## α-quartz SiO2(0001) with 9.7 geminal silanols per nm², after adding 2.8 HF per nm², one impact of a neutral 25 eV Ar atom, incident along the normal, aimed at a point 0.1 Å from the highest Si atom, on a line that passes 1.57 Å from H 1.6 Å above the top and 1.78 Å from O 1.6 Å above the top, slab at 0 K, at the moment of the greatest force on the projectile
r2SCAN results
remark: not checked against measurements; one trajectory, not a mean
P.E. w.r.t. the resting slab and a non-interacting projectile: 9.47 eV

## Si(100)-2×1 fully covered by H-Si-Si-H dimers, one impact of a neutral 5 eV H atom, incident along the normal, on a line that passes 1.92 Å from Si 1.2 Å below the top and 0.14 Å from Si 2.5 Å below the top, slab at 0 K, at the moment of the greatest force on the projectile
r2SCAN+rVV10 on r2SCAN geometries results
remark: not checked against measurements; one trajectory, not a mean
P.E. w.r.t. the resting slab and a non-interacting projectile: 4.55 eV